Calculated properties

At the r²SCAN+rVV10 level, GaBa (R-3m) shows a density of states at the Fermi level of 0.31 per eV per atom.

According to r2SCAN, ScHfFe4 (F-43m) has an average Bader volume per Sc atom of 10.6 Å³, an average Bader volume per Hf atom of 15.3 Å³ and an average Bader volume per Fe atom of 15.2 Å³.

According to r2SCAN, Be₅Co₆Si (Cmmm) has a formation enthalpy of -0.31 eV atom⁻¹.

According to r2SCAN, Al₃Ti₄ (P6/mmm) has a Re εr at 633 nm wavelength of -4.2 and an imaginary part of the dielectric constant at a wavelength of 633 nm of 21.